Within rev-vdW-DF2, an ordered monolayer of the sulfonic acid C4H10O3S (R-SO3H → RSO3* + ½ H2, R = butyl) on adsorbate-free Rh(111) surface (4.02 molecules per square nanometre, with 1 in the computational cell) is found to have a number of gauche defects in the tails of 0 per cell, a number of adsorbate–surface bonds averaged over the molecules of 3 per molecule and a bond length ⟨r(O_mol–Rh_surf)⟩ of 2.22 Å.

Within r2SCAN on HSE06 geometries, gold substituting for gallium in GaAs (gallium arsenide) (charge +1, spin 3/2, about C3v symmetry, nucleus: Au with 4 As at 2.51 to 2.53 Å, part of the defect and with the most spin) (remark: the ground state is unsure) is found to have a Voronoi spin population of the atom of 0.424 electrons.

the third intermediate in the aqueous cleavage of the Ge-O bond of Ge(OH)3-OSiH3 (a cluster model of SiGe's oxide) by oxalic acid (3 further explicit waters, etchant at 1 mol/L, associative path; at this point: adduct) was studied in B3LYP-D4/C-PCM, where its Ge–O distance to the leaving group equals 1.815 Å.

Within transition-state theory with Eckart tunneling on ωB97M-V//ωB97X-D3(BJ), the gas-phase protolysis Mo(CH2CHCH2)Cp(CO)2 + (CH3)2NNH2 → Mo(CH3N(CH3)NH)Cp(CO)2 + CH3CHCH2 (remark: this method missed its lab check on rates) is found to have a base-10 logarithm of the limiting high-pressure rate constant k∞ in cm³ molecule⁻¹ s⁻¹ at 100 °C of -32.0, a base-10 logarithm of the limiting high-pressure rate constant k∞ in cm³ molecule⁻¹ s⁻¹ at 200 °C of -28.6, a base-10 logarithm of the limiting high-pressure rate constant k∞ in cm³ molecule⁻¹ s⁻¹ at 300 °C of -26.3 and a base-10 logarithm of the limiting high-pressure rate constant k∞ in cm³ molecule⁻¹ s⁻¹ at 400 °C of -24.7.

Within DFT (r2SCAN), oxygen-doped germanium (Fd-3m) with a substitutional dopant concentration of 6.8×10²⁰ cm⁻³ (1.56 at.%) (periodic array of neutral dopants, at the undoped r2SCAN lattice, site symmetry mm2, no spin-orbit coupling, conduction band edge taken at L) (remark: not checked against measurements; another form is close in energy, and other methods may prefer it; its carriers are neither clearly free nor bound) is found to have a change in energy on doping of the fourth-lowest level of the split conduction band edge of 0.203 eV and a CB-edge spectral weight in the fourth-lowest split level of 26 %.

Within r2SCAN ΔSCF on r2SCAN+rVV10 geometries, a C atom (bonded to N and 3 C) of intact adsorbed Ta(NtBu)(NEt2)3 on clean (0001) surface of β-Si₃N₄ (adsorption density 0.67 nm⁻²) (remark: not checked against measurements; the surface is metastable, as it has a lower form) is found to have a core-level C 1s binding-energy shift (relative to C bonded to N and 3 C in gaseous Ta(NtBu)(NEt2)3) of 1.04 eV, an initial-state part of the C 1s shift (relative to C bonded to N and 3 C in gaseous Ta(NtBu)(NEt2)3) of 1.89 eV and a final-state (screening) part of the C 1s shift (relative to C bonded to N and 3 C in gaseous Ta(NtBu)(NEt2)3) of -0.85 eV.

A Zn atom (bonded to 4 O; to 5 O without the defect; 2.31 Å from the defect) at an O vacancy (charge 0; the missing O was bonded to 2 Ga and 2 Zn; nearest metals Ga at 1.5 Å, Zn at 1.6 Å, Zn at 2.3 Å, Ga at 2.7 Å and Ga at 3.5 Å) in amorphous In-Ga-Zn oxide (In:Ga:Zn = 1:3:6) was studied in LAK on r2SCAN geometries (remark: such values missed their lab check; a learned potential made the glass), where its QCC C_Q for Zn-67 equals -20.7 MHz.

Na on Sr's site in Aurivillius-phase SrBi2Ta2O9 (Cmc21) (with the pure elements as reservoirs) was studied in r2SCAN with HSE06 band edges (remark: not checked against measurements), where its defect formation enthalpy with the Fermi energy at midgap equals 3.75 eV and its lowest-formation-energy charge state at midgap equals -1 e.

3C-SiC (F-43m) with Se on 6.25% of the C sites (3.0×10²¹ cm⁻³) (periodic array of neutral dopants, at the undoped r2SCAN lattice, no spin-orbit coupling) was studied in DFT (r2SCAN) (remark: not checked against measurements; the Fermi level is uncertain), where its Fermi energy EF above the conduction-band minimum (CBM) equals 1.142 eV.

the second transition state in the aqueous oxidation of the Si-Si bond of SiHF-Si on an edge of a ten-atom cage cut from silicon and capped with H, as on a (100) face (a cluster model of silicon) by H2SO5 (3 further explicit waters, etchant at 1 mol/L, its parts already together, multistep oxidation; at this point: Si-O forms, Si-Si breaks, O-O breaks and H transfer) was studied in ωB97M-V/SMD//B3LYP-D4, where its Wiberg bond index (WBI) for the Si-Si bond to the departing group equals 0.76, its IAO-derived charge of the silicon center equals 0.91 e and its IAO charge q(Si) of the leaving atom equals 0.02 e.

An O atom (in a molecule with no bond to the surface; bonded to S; one of 2 alike) of intact adsorbed MeSO3H on α-cristobalite SiO₂(101) surface with 2.4 OSi(CH3)3 and 2.4 OH groups per nm² (adsorption density 0.61 nm⁻²) was studied in HSE06 ΔSCF on r2SCAN+rVV10 geometries (remark: its lab check passed, but had no case like this; one of several forms of this termination), where its EB(O 1s) (adsorbate-free surface E_vac = 0, calibrated to one experimental line) equals 537.24 eV and its binding energy offset of the oxygen 1s photoemission peak from the substrate's own peak equals 0.01 eV.

Within r2SCAN on HSE06 geometries, Sc on Hf's site next to W on Hf's site in monoclinic HfO2 (P21/c) (charge 0, spin 1/2, about C1 symmetry, nucleus: Hf with 7 O at 2.04 to 2.23 Å, 3.42 Å from the atom with the most spin) is found to have a Voronoi spin population of the atom of 0.006 electrons.